Calculated properties

* monoclinic ordered Mg₀.₅Zn₀.₅HfN₂ [C2, no. 5]: GGA-PBEsol (remark: doubtful: it relaxed to a cell whose proportions differ from the given one's by over 8%) median of the optical transition energies 6.029 eV, energy relative to the composition-weighted average of ZnHfN₂ and MgHfN₂ in their I4̄2d forms 1.496 meV per atom
* tetragonal CoNi₂Cu₂Al₅ [P4mm, no. 99], (110) slab, 4.1 Å film: r²SCAN work function Φ 4.77 eV
* orthorhombic Ba₂Sr₂O₃ [Cmm2, no. 35]: GGA-PBEsol bulk elastic modulus 39 GPa
* tetragonal Ti₅Te₄ [I4/m, no. 87], (101) slab, 13.8 Å film: r²SCAN near-Fermi-level density of states (DOS, window half-width ≈ 0.2 eV) 0.873 states/eV per atom
* TiCuSn4 [P4/mcc], Nb substituting for Ti, 1 in 4: SOGGA near-Fermi-level density of states (DOS, window half-width ≈ 0.4 eV) 0.613 states/eV per atom
* RuNi2Al3 [P-3m1], neutral Ni vacancy, 36-atom cell, from the pure elements: MS-PBEl (remark: doubtful: it includes the strain energy of another functional's geometry) E_f 1.29 eV
* hexagonal La₆RhZn₂ [P6̄2m, no. 189], Rhᵢ× defect, 27-atom cell, from the pure elements: r²SCAN E_f -1.45 eV
* Ti₅WRu₆, film, in (001) orientation,, about 13 Å thick ({110} on the underlying cubic axes): SG4 near-Fermi-level density of states (DOS, window half-width ≈ 0.2 eV) 0.625 states/eV per atom